DFT results

clean Al(111), C atom (in CO; bonded to O, and to 3 Al of the surface) of the adsorbed product of the step Co(C5H5)(CO)* → Co(C5H5)* + CO* (earlier: CoCp(CO)2 dissociates at its bond to CO), surface coverage 0.91 nm⁻²; r2SCAN+rVV10 (remark: the product may have lower forms); bonded C–O distance: 1.21 Å; distance from C to the nearest surface Al atom: 2.10 Å; longest C–Al bond length to the surface: 2.30 Å; vertical position with respect to the top non-H surface atom prior to adsorption: 1.4 Å
HfO2 (Pca21), C on O's site next to Si on Hf's site, charge +1, at a 4-fold site of O, C1 symmetry; RPBE at r2SCAN's lattice; bond length r(C–O) in the defect centre: 1.433 Å; average Si–O bond length over 3 bonds to the defect Si: 1.677 Å
monoclinic ZrO2 (P21/c), O-site C next to Zr-site Mg, q = 0, 3-coordinate O site, point group C1; PBEsol at r2SCAN's lattice; bond length r(C–O) in the defect centre: 1.311 Å
bare Ru(0001), C atom (bonded to O and Co, and to 3 Ru of the surface; one of 4 alike) of intact adsorbed dicobalt hexacarbonyl tert-butylacetylene, coverage 0.63 per nm²; r2SCAN+rVV10 (remark: partly dissociated, with a bond stretched by over 18%); bonded C–O distance: 1.24 Å; bonded C–Co distance: 1.89 Å; distance from C to the nearest surface Ru atom: 2.12 Å; longest C–Ru bond length to the surface: 2.21 Å; vertical position with respect to the top non-H surface atom prior to adsorption: 1.6 Å